First-principles data

AcHg₂ (space group P6/mmm) was studied in r²SCAN, where its shear modulus equals 24 GPa and its Young's modulus equals 62 GPa.